Compound  Symmetry  System  Functional  Result
NaClF$_{2}$  R-3m, no. 166  -  DFT (PBEsol)  frequency of the lowest Γ-point optical mode (negative values denote imaginary frequencies) 136.1 cm-1; mean clamped-ion dielectric constant 2.279; mean long-wavelength refractive index 1.510; optical anisotropy Δn (n$_{e}$ − n$_{o}$) 0.338
ordered Cs$_{1.5}$Rb$_{0.5}$S  P-4m2, no. 115  at 0.5 GPa  HSE06 hybrid DFT  frequency of the lowest Γ-point optical mode (negative values denote imaginary frequencies) 37.72 cm-1